Relaxed structures from a DFT study of interstitial H near the interface of amorphous ZrO2 on amorphous Al2O3

They can include metastable forms and reference structures, such as a clean host or a free molecule. Learned potentials proposed many of the starting structures, and made any amorphous part.

A periodic cell (Al52HO158Zr40, net moment 1 μB), relaxed in r2SCAN:
251
Lattice="11 0 0 0 11 0 0 0 23.5601" pbc="T T T"
O 0.704 4.484 0.111
Al 3.253 7.11 0.111
Zr 0.026 6.543 0.159
Zr 4.62 2.225 0.444
O 6.977 7.212 0.407
Zr 1.111 9.443 0.401
O 9.602 3.062 0.512
O 3.725 5.391 0.536
O 2.32 0.13 0.574
Zr 8.123 1.747 0.834
O 10.155 8.323 1.007
Zr 8.03 8.754 1.15
Zr 4.488 9.948 1.063
O 1.693 7.513 1.242
O 4.366 7.753 1.424
O 8.57 10.895 1.418
O 7.409 4.976 1.542
O 0.849 1.915 1.659
O 6.303 9.764 1.779
Zr 5.348 5.801 1.887
O 4.357 1.051 2.007
O 4.987 3.658 1.983
O 10.267 5.826 2.09
Zr 10.995 3.784 2.156
O 0.788 9.785 2.393
O 6.969 1.645 2.594
O 3.343 9.858 2.734
Zr 2.079 0.576 2.77
O 1.633 4.283 3.047
Zr 10.556 8.023 3.05
O 8.523 9.025 3.196
Zr 8.331 5.402 3.308
O 6.655 6.75 3.34
Zr 2.922 7.925 3.266
O 3.917 6.154 3.379
Zr 7.396 10.784 3.413
O 9.485 3.593 3.549
Zr 5.172 2.409 3.598
O 1.224 7.017 3.916
O 3.284 1.601 4.114
O 6.928 3.975 4.196
O 9.014 0.727 4.266
O 9.378 6.955 4.428
O 0.961 0.743 4.462
O 6.057 9.605 4.495
Zr 2.624 5.006 4.586
O 4.38 3.933 4.692
Zr 7.445 7.961 4.904
Zr 8.338 2.548 5.008
O 10.931 8.966 4.968
O 6.434 1.514 5.171
O 3.408 8.388 5.176
Zr 10.396 10.818 5.528
O 1.776 3.412 5.633
O 7.48 6.029 5.749
O 8.511 9.594 5.721
Zr 2.32 1.431 5.963
Zr 5.821 4.77 5.969
Zr 10.899 7.164 6.062
O 1.586 5.929 6.174
Zr 4.75 9.467 6.157
O 4.132 0.437 6.297
O 10.046 2.015 6.284
O 10.169 5.19 6.296
O 4.158 5.931 6.465
O 7.689 3.491 6.705
O 6.469 8.34 6.689
O 1.299 10.878 6.78
O 4.83 3.281 7.183
Zr 0.711 4.142 7.204
Zr 5.755 1.452 7.388
Zr 8.471 5.282 7.55
O 1.091 8.108 7.461
O 7.786 0.83 7.608
Zr 7.797 9.716 7.603
O 9.931 10.492 7.601
Zr 2.873 6.919 7.669
O 9.376 7.327 7.691
O 1.576 2.353 7.915
O 5.809 10.403 7.938
O 6.413 5.316 7.992
O 3.744 8.771 7.986
Zr 9.548 1.641 8.235
O 9.991 3.766 8.443
Zr 0.753 9.89 8.451
O 1.526 5.472 8.552
O 3.982 1.043 8.902
Zr 5.075 4.245 9.009
O 6.178 2.45 9.195
O 4.073 6.088 9.424
O 0.017 0.783 9.521
O 8.403 9.318 9.516
Zr 4.314 10.086 9.539
O 8.578 5.606 9.597
Zr 2.244 1.8 9.773
O 3.198 3.668 9.809
O 2.193 10.446 9.841
Zr 9.475 7.469 9.913
O 8.921 2.187 10.126
O 0.061 8.744 10.056
O 5.791 8.524 10.158
O 2.284 7.438 10.32
Zr 2.104 5.359 10.492
O 0.793 3.736 10.65
Zr 9.594 4.072 10.611
O 5.84 10.982 10.698
Zr 5.622 1.928 11.077
O 5.6 4.084 11.056
O 10.661 6.095 11.097
Zr 4.478 7.299 11.072
Zr 7.284 9.634 11.198
Zr 10.18 0.864 11.44
O 3.714 1.608 11.462
O 3.69 9.148 11.475
O 8.46 7.873 11.616
Zr 1.57 8.983 11.563
O 1.281 1.456 11.76
O 8.221 0.355 11.943
O 8.25 4.488 12.158
O 3.256 5.936 12.213
O 6.172 6.598 12.213
O 10.159 2.725 12.287
Al 6.526 4.868 12.264
O 10.93 10.123 12.301
Al 0.864 3.184 12.365
Al 2.727 1.237 12.893
O 6.465 2.123 12.924
Al 10.776 6.311 12.87
O 1.139 7.482 13.04
Al 7.554 7.376 13.127
O 0.665 4.798 13.215
O 6.956 9.123 13.185
O 2.105 10.48 13.393
Al 8.103 1.359 13.51
O 2.219 2.922 13.536
O 9.112 6.344 13.707
Al 2.745 6.627 13.794
O 4.197 0.693 13.884
O 9.777 0.732 13.902
O 6.619 4.662 14.032
Al 0.294 10.678 14.04
Al 8.403 4.574 14.114
O 3.557 8.213 14.157
Al 5.614 1.564 14.39
Al 3.563 10.025 14.424
O 8.634 2.845 14.468
O 7.013 0.497 14.729
O 4.375 5.902 14.695
Al 1.525 4.104 14.808
Al 6.854 9.727 14.845
O 6.77 7.329 14.922
O 0.847 1.217 15.022
Al 10.202 2.126 15.085
O 1.94 5.844 15.235
Al 4.915 7.566 15.195
Al 5.41 4.654 15.288
O 10.812 9.66 15.408
O 5.224 2.868 15.525
O 10.851 3.818 15.498
O 5.182 9.531 15.454
O 8.227 9.185 15.823
O 8.421 5.207 15.971
O 3.002 10.747 15.964
Al 2.238 1.351 16.058
O 2.445 3.192 16.135
Al 8.2 7.31 16.082
O 9.978 7.078 16.396
O 9.649 1.23 16.528
Al 9.32 10.428 16.524
Al 10.231 5.171 16.596
Al 0.038 8.466 16.685
O 4.33 7.434 16.87
Al 2.231 6.282 16.959
O 5.838 4.862 17.068
Al 4.341 10.288 17.16
Al 5.458 2.466 17.29
O 1.616 7.938 17.328
O 5.094 0.825 17.369
Al 7.636 4.631 17.501
O 0.717 5.476 17.518
O 7.215 2.827 17.55
O 7.362 7.167 17.68
Al 8.483 1.637 17.756
O 10.322 9.698 17.824
O 7.985 10.963 17.797
O 2.156 1.521 17.851
Al 2.47 3.505 17.912
O 3.173 5.235 18.036
Al 5.63 7.658 18.016
O 9.575 4.328 18.091
H 1.246 1.349 18.163
O 5.566 9.394 18.22
O 2.968 10.1 18.43
O 4.258 3.151 18.523
Al 4.864 4.993 18.616
Al 2.144 8.641 18.87
Al 6.962 10.171 18.958
O 1.137 3.542 19.117
Al 0.099 5.069 19.211
O 7.621 5.086 19.239
O 9.132 2.007 19.324
O 5.314 6.583 19.346
Al 10.647 10.338 19.446
Al 8.029 6.908 19.453
Al 2.671 0.385 19.628
O 9.778 6.763 19.618
O 0.81 0.639 19.712
O 7.717 8.782 19.743
Al 8.803 3.791 19.768
O 0.683 8.972 19.828
O 1.147 6.217 20.133
O 3.054 7.904 20.151
O 6.699 0.387 20.278
O 2.704 1.965 20.423
Al 0.945 2.347 20.418
O 5.306 4.393 20.362
Al 3.947 3.18 20.545
Al 0.024 7.516 20.586
O 9.432 10.738 20.615
Al 8.262 1.236 20.736
O 10.259 4.177 20.727
O 3.721 10.582 20.847
O 7.816 2.998 21.034
Al 2.698 6.282 21.001
Al 5.707 6.026 21.144
O 7.277 6.879 21.165
O 2.956 4.482 21.32
Al 3.975 8.798 21.417
Al 5.289 0.23 21.473
O 5.037 2.175 21.543
Al 7.255 8.607 21.466
O 5.671 9.319 21.66
Al 6.357 3.383 21.838
O 4.319 6.907 21.906
O 0.419 2.376 22.109
O 0.037 8.023 22.267
Al 9.476 10.566 22.392
O 8.43 0.97 22.498
O 6.338 4.998 22.534
Al 10.314 3.833 22.569
O 1.939 6.324 22.635
O 8.38 9.218 22.654
O 9.377 5.475 22.928
O 3.112 8.886 23.042
Al 2.472 4.52 23.109
O 0.044 10.928 23.072
O 5.111 0.318 23.237
O 2.744 2.744 23.415
Al 1.249 1.498 23.502
O 6.559 2.649 23.487
Al 7.688 5.676 23.466

A periodic cell (Al52HO158Zr40, net moment 1 μB), relaxed in r2SCAN:
251
Lattice="11 0 0 0 11 0 0 0 23.5601" pbc="T T T"
O 0.695 4.493 0.118
Al 3.247 7.136 0.091
Zr 0.018 6.549 0.184
Zr 4.607 2.234 0.433
O 6.97 7.22 0.423
Zr 1.096 9.46 0.408
O 9.596 3.075 0.513
O 3.705 5.416 0.541
O 2.301 0.148 0.578
Zr 8.126 1.757 0.838
O 10.146 8.336 1.029
Zr 4.478 9.965 1.047
O 1.693 7.538 1.239
Zr 8.027 8.763 1.161
O 4.359 7.78 1.405
O 8.566 10.906 1.439
O 7.412 4.986 1.556
O 0.834 1.924 1.656
O 6.297 9.79 1.763
Zr 5.345 5.814 1.873
O 4.378 1.061 1.997
O 4.982 3.677 1.976
O 10.261 5.834 2.105
Zr 10.984 3.787 2.158
O 0.78 9.802 2.402
O 6.986 1.672 2.61
O 3.335 9.875 2.719
Zr 2.07 0.587 2.768
O 1.627 4.285 3.045
Zr 10.557 8.031 3.065
O 8.514 9.032 3.207
Zr 8.324 5.408 3.327
O 6.651 6.759 3.346
Zr 2.925 7.941 3.256
O 3.919 6.17 3.369
Zr 7.388 10.799 3.403
Zr 5.176 2.431 3.593
O 9.478 3.593 3.555
O 1.236 7.016 3.91
O 3.297 1.598 4.112
O 6.922 3.979 4.204
O 9.003 0.714 4.292
O 9.386 6.963 4.438
O 0.96 0.755 4.462
O 6.07 9.625 4.506
Zr 2.618 5.023 4.573
O 4.375 3.95 4.689
Zr 7.448 7.97 4.909
Zr 8.338 2.545 5.012
O 10.954 8.968 4.973
O 6.425 1.528 5.179
O 3.418 8.418 5.162
Zr 10.408 10.816 5.535
O 1.784 3.42 5.629
O 7.493 6.028 5.744
O 8.544 9.562 5.745
Zr 2.328 1.441 5.959
Zr 5.82 4.783 5.968
Zr 10.905 7.165 6.073
O 1.596 5.936 6.18
Zr 4.753 9.479 6.165
O 4.132 0.453 6.332
O 10.063 2.017 6.285
O 10.184 5.184 6.295
O 4.171 5.955 6.466
O 7.699 3.489 6.709
O 6.469 8.348 6.694
O 1.313 10.881 6.776
O 4.841 3.293 7.185
Zr 0.73 4.139 7.206
Zr 5.775 1.466 7.39
Zr 8.486 5.273 7.547
O 1.103 8.11 7.468
O 7.804 0.829 7.591
Zr 7.807 9.72 7.605
O 9.952 10.497 7.612
Zr 2.883 6.922 7.68
O 9.401 7.311 7.693
O 1.618 2.354 7.922
O 6.428 5.328 7.988
O 3.752 8.781 7.992
O 5.822 10.416 7.95
Zr 9.569 1.634 8.233
O 10.015 3.757 8.444
Zr 0.783 9.898 8.452
O 1.55 5.462 8.558
O 4.037 1.068 8.974
Zr 5.098 4.253 9.008
O 6.213 2.466 9.189
O 4.091 6.089 9.426
O 0.054 0.789 9.523
O 8.428 9.305 9.505
O 8.6 5.595 9.594
Zr 4.34 10.088 9.552
Zr 2.257 1.804 9.801
O 3.228 3.664 9.831
O 2.221 10.451 9.846
Zr 9.509 7.454 9.901
O 8.942 2.171 10.121
O 0.084 8.748 10.054
O 5.807 8.524 10.159
O 2.301 7.432 10.32
Zr 2.121 5.35 10.5
Zr 9.611 4.054 10.605
O 0.824 3.713 10.653
O 5.864 10.977 10.727
Zr 5.599 1.928 11.056
O 5.612 4.084 11.053
O 10.698 6.082 11.088
Zr 4.497 7.294 11.076
Zr 7.317 9.627 11.184
Zr 10.211 0.85 11.442
O 3.71 1.6 11.517
O 3.706 9.141 11.489
O 8.49 7.853 11.595
Zr 1.586 8.97 11.565
O 1.287 1.441 11.792
O 8.259 0.337 11.945
O 8.265 4.479 12.148
O 3.276 5.931 12.216
O 6.194 6.591 12.207
O 10.165 2.723 12.274
Al 6.543 4.858 12.258
O 10.952 10.103 12.31
Al 0.87 3.179 12.377
Al 2.726 1.238 12.948
O 6.461 2.101 12.906
Al 10.8 6.299 12.864
O 1.164 7.47 13.047
Al 7.593 7.352 13.106
O 0.677 4.789 13.219
O 7.011 9.101 13.164
O 2.115 10.467 13.42
Al 8.13 1.366 13.489
O 2.207 2.91 13.563
O 9.136 6.329 13.692
Al 2.765 6.606 13.806
O 9.828 0.744 13.889
O 4.184 0.687 13.964
O 6.64 4.656 14.023
Al 8.423 4.561 14.106
Al 0.315 10.665 14.054
O 3.587 8.199 14.166
Al 5.636 1.557 14.397
Al 3.561 10 14.419
O 8.653 2.834 14.459
O 7.052 0.491 14.7
O 4.393 5.89 14.69
Al 1.53 4.073 14.837
Al 6.931 9.726 14.799
O 6.801 7.318 14.904
O 0.886 1.164 15.099
Al 10.226 2.107 15.101
O 1.957 5.812 15.242
Al 4.958 7.536 15.177
Al 5.437 4.651 15.287
O 5.255 9.537 15.399
O 10.832 9.628 15.406
O 5.239 2.878 15.513
O 10.845 3.804 15.496
O 8.251 9.18 15.833
O 8.422 5.199 15.962
O 3.038 10.647 16.046
Al 8.204 7.296 16.085
Al 2.239 1.327 16.203
O 2.407 3.167 16.176
O 9.974 7.056 16.383
O 9.641 1.211 16.52
Al 10.218 5.149 16.595
Al 9.346 10.414 16.552
Al 0.036 8.427 16.673
O 4.4 7.476 16.85
Al 2.201 6.193 16.976
Al 4.615 10.267 16.986
O 5.859 4.868 17.064
O 5.28 0.805 17.233
Al 5.502 2.478 17.275
O 1.608 7.876 17.328
O 7.25 2.826 17.535
Al 7.653 4.621 17.502
O 0.682 5.467 17.527
H 2.445 10.185 17.461
O 7.376 7.173 17.687
Al 8.507 1.633 17.77
O 10.37 9.678 17.826
O 8.039 10.943 17.839
O 2.477 1.475 17.929
Al 2.534 3.351 17.967
O 3.186 5.185 18.047
Al 5.654 7.66 18.029
O 9.554 4.32 18.09
O 5.587 9.409 18.232
O 2.779 9.993 18.377
O 4.37 3.147 18.554
Al 4.891 4.985 18.629
Al 2.017 8.482 18.939
Al 6.993 10.178 18.992
O 1.147 3.526 19.115
Al 0.121 5.039 19.21
O 7.597 5.077 19.241
O 9.13 2.024 19.344
O 5.324 6.591 19.356
Al 2.629 0.508 19.484
Al 7.999 6.893 19.473
Al 10.655 10.349 19.457
O 9.739 6.742 19.636
O 0.814 0.617 19.753
Al 8.801 3.807 19.778
O 7.693 8.765 19.767
O 0.612 8.934 19.878
O 1.151 6.264 20.095
O 3.069 7.902 20.155
O 6.7 0.415 20.272
Al 0.931 2.313 20.396
O 5.3 4.42 20.41
O 2.695 1.998 20.476
Al 3.941 3.202 20.579
Al 10.952 7.484 20.627
O 9.409 10.737 20.606
Al 8.261 1.254 20.75
O 10.26 4.213 20.724
O 3.745 10.602 20.653
Al 2.691 6.292 21.013
O 7.831 3.023 21.066
Al 5.686 6.037 21.183
O 7.262 6.873 21.197
O 2.948 4.511 21.336
Al 5.253 0.264 21.419
Al 3.957 8.849 21.387
O 5.046 2.193 21.545
Al 7.228 8.605 21.49
O 5.65 9.344 21.648
Al 6.359 3.403 21.852
O 4.306 6.931 21.927
O 0.395 2.386 22.099
O 10.986 8.01 22.294
Al 9.465 10.562 22.381
O 8.425 0.969 22.506
Al 10.309 3.843 22.563
O 6.318 5.007 22.581
O 1.916 6.344 22.634
O 8.361 9.225 22.664
O 9.372 5.483 22.936
O 3.089 8.921 23.009
Al 2.459 4.537 23.119
O 0.026 10.93 23.07
O 5.026 0.323 23.185
O 2.73 2.762 23.42
Al 1.233 1.515 23.491
O 6.553 2.639 23.495
Al 7.688 5.686 23.48

A periodic cell (Al52HO158Zr40, charge -1), relaxed in r2SCAN:
251
Lattice="11 0 0 0 11 0 0 0 23.5601" pbc="T T T"
O 0.712 4.515 0.142
Al 3.278 7.139 0.069
Zr 0.021 6.557 0.15
Zr 4.652 2.257 0.417
O 7.094 7.297 0.447
Zr 1.112 9.466 0.378
O 9.616 3.083 0.518
O 3.726 5.417 0.539
O 2.32 0.149 0.574
Zr 8.155 1.746 0.765
Zr 4.495 9.976 1.033
O 10.108 8.289 1.055
Zr 8.069 8.938 1.051
O 1.666 7.542 1.272
O 4.383 7.764 1.405
O 8.618 10.925 1.439
O 7.43 5.026 1.555
O 0.869 1.939 1.662
O 6.321 9.809 1.761
Zr 5.343 5.785 1.867
O 4.333 1.075 1.986
O 5.013 3.67 1.99
O 10.214 5.857 2.113
Zr 0.013 3.803 2.155
O 0.78 9.798 2.4
O 6.957 1.603 2.529
O 3.351 9.861 2.702
Zr 2.107 0.593 2.766
O 1.616 4.309 3.097
Zr 10.64 8.04 3.063
O 8.504 8.925 3.117
Zr 2.964 7.919 3.234
Zr 8.286 5.335 3.363
O 3.931 6.132 3.367
O 6.647 6.696 3.368
Zr 7.421 10.791 3.454
Zr 5.205 2.375 3.58
O 9.499 3.597 3.563
O 1.248 7.046 3.918
O 3.319 1.586 4.126
O 9.098 0.729 4.18
O 6.951 3.916 4.203
O 9.383 6.937 4.396
O 1.005 0.737 4.478
O 6.054 9.55 4.456
Zr 2.672 4.993 4.626
O 4.419 3.901 4.699
Zr 7.456 7.94 4.867
Zr 8.366 2.497 5.012
O 10.902 8.952 4.972
O 6.529 1.396 5.066
O 3.431 8.389 5.138
Zr 10.418 10.831 5.52
O 8.468 9.676 5.641
O 1.838 3.39 5.672
O 7.495 5.98 5.728
Zr 2.363 1.398 5.992
Zr 5.82 4.739 6.006
Zr 10.893 7.138 6.073
Zr 4.773 9.437 6.146
O 1.593 5.914 6.178
O 4.181 0.408 6.28
O 10.034 1.953 6.281
O 10.182 5.161 6.295
O 4.151 5.902 6.456
O 7.697 3.452 6.701
O 6.504 8.31 6.663
O 1.317 10.85 6.787
O 4.857 3.231 7.212
Zr 0.729 4.116 7.222
Zr 5.744 1.4 7.51
Zr 8.477 5.241 7.541
O 1.09 8.079 7.465
O 9.366 7.323 7.642
Zr 7.817 9.697 7.575
O 9.935 10.456 7.577
O 7.785 0.811 7.663
Zr 2.869 6.893 7.707
O 1.531 2.311 7.935
O 5.823 10.342 7.946
O 6.412 5.26 8.007
O 3.748 8.738 7.97
Zr 9.572 1.604 8.268
O 9.993 3.732 8.429
Zr 0.75 9.867 8.468
O 1.525 5.442 8.559
O 3.938 0.985 8.848
Zr 5.085 4.174 9.073
O 6.137 2.374 9.295
O 4.087 6.041 9.441
O 8.396 9.294 9.491
O 10.996 0.722 9.553
O 8.595 5.591 9.57
Zr 4.295 10.052 9.556
Zr 2.229 1.769 9.807
O 3.195 3.634 9.798
O 2.182 10.424 9.849
Zr 9.469 7.451 9.911
O 8.939 2.168 10.132
O 0.058 8.713 10.057
O 5.778 8.507 10.157
O 2.29 7.416 10.286
Zr 2.103 5.341 10.515
O 0.813 3.7 10.644
Zr 9.608 4.054 10.618
O 5.805 10.963 10.689
O 5.575 4.018 11.121
O 10.667 6.066 11.084
Zr 4.472 7.277 11.086
Zr 7.27 9.63 11.178
Zr 5.637 1.878 11.272
Zr 10.151 0.861 11.509
O 3.701 1.565 11.477
O 3.672 9.123 11.472
O 8.461 7.854 11.591
Zr 1.547 8.962 11.598
O 1.276 1.435 11.781
O 8.153 0.387 11.945
O 8.243 4.44 12.12
O 3.245 5.918 12.206
O 6.181 6.57 12.169
O 10.173 2.75 12.289
Al 6.534 4.846 12.274
O 10.899 10.091 12.316
Al 0.883 3.178 12.38
Al 10.782 6.281 12.866
Al 2.725 1.221 12.954
O 1.129 7.461 13.027
O 6.382 2.062 13.11
Al 7.555 7.342 13.109
O 6.949 9.088 13.132
O 0.704 4.798 13.202
O 2.068 10.444 13.386
O 2.22 2.906 13.55
Al 8.041 1.339 13.573
O 9.116 6.309 13.659
O 9.793 0.75 13.847
Al 2.747 6.574 13.824
O 4.179 0.632 13.912
O 6.664 4.707 14.024
Al 8.428 4.557 14.137
O 3.513 8.183 14.141
Al 0.281 10.659 14.089
Al 3.509 9.986 14.433
O 8.632 2.824 14.481
O 4.39 5.921 14.636
Al 5.541 1.404 14.732
O 7.063 0.4 14.76
Al 6.851 9.645 14.811
Al 1.541 4.045 14.869
O 6.777 7.328 14.89
O 0.85 1.18 15.062
Al 10.215 2.107 15.091
Al 4.9 7.571 15.181
Al 5.442 4.715 15.27
O 1.972 5.784 15.274
O 5.166 9.484 15.381
O 5.181 2.992 15.486
O 10.822 3.826 15.472
O 10.779 9.678 15.475
O 8.208 9.138 15.792
O 8.428 5.222 15.948
O 2.948 10.64 15.988
Al 8.226 7.299 16.077
O 2.343 3.11 16.198
Al 2.135 1.222 16.282
O 10.01 7.062 16.343
O 9.65 1.19 16.509
Al 10.24 5.191 16.594
Al 9.243 10.382 16.554
O 5.213 0.876 16.715
Al 0.02 8.484 16.774
O 4.382 7.411 16.861
Al 2.217 6.238 17.025
O 5.861 4.934 17.05
Al 4.418 10.312 17.068
Al 5.467 2.523 17.207
O 1.632 7.908 17.336
O 7.218 2.868 17.474
Al 7.644 4.679 17.494
O 0.693 5.482 17.555
Al 8.486 1.686 17.703
O 7.395 7.14 17.678
O 7.921 0.044 17.754
O 9.961 9.456 17.887
O 2.487 1.498 17.971
Al 2.518 3.342 17.973
Al 5.667 7.692 17.999
H 1.075 10.233 17.959
O 9.54 4.364 18.08
O 3.185 5.158 18.072
O 5.717 9.449 18.066
O 4.424 3.14 18.544
O 3.316 10.108 18.497
Al 4.902 5.013 18.609
Al 2.098 8.866 18.779
Al 7.044 10.171 18.95
O 1.128 3.524 19.13
Al 0.114 5.041 19.229
Al 10.803 10.355 19.236
O 9.088 2.074 19.278
O 7.584 5.092 19.251
O 5.329 6.629 19.353
Al 2.687 0.504 19.494
Al 8.016 6.907 19.466
O 9.743 6.75 19.666
Al 8.787 3.824 19.762
O 7.663 8.754 19.757
O 0.874 0.626 19.892
O 0.654 8.952 19.873
O 2.99 7.978 20.116
O 1.106 6.191 20.191
O 6.69 0.402 20.258
Al 0.995 2.314 20.417
O 5.328 4.447 20.411
O 9.463 10.779 20.431
O 2.759 2.043 20.46
Al 3.978 3.24 20.582
Al 0.003 7.523 20.585
Al 8.273 1.261 20.671
O 10.227 4.197 20.738
O 3.696 10.676 20.88
O 7.818 3.022 21.047
Al 2.676 6.353 20.972
Al 5.679 6.08 21.163
O 7.273 6.886 21.223
O 2.986 4.553 21.339
Al 3.912 8.893 21.36
Al 5.276 0.272 21.458
Al 7.223 8.626 21.466
O 5.06 2.233 21.597
O 5.64 9.343 21.685
Al 6.374 3.456 21.844
O 4.289 6.97 21.905
O 0.449 2.428 22.125
Al 9.576 10.582 22.175
O 0.015 8.042 22.301
O 8.508 0.971 22.437
Al 10.322 3.847 22.551
O 6.302 5.058 22.604
O 1.936 6.364 22.649
O 8.415 9.296 22.57
O 9.387 5.489 22.938
O 3.092 8.923 23.049
O 0.058 10.932 23.038
Al 2.476 4.557 23.094
O 5.159 0.356 23.242
O 2.767 2.784 23.433
Al 1.279 1.534 23.487
O 6.602 2.698 23.492
Al 7.704 5.739 23.458
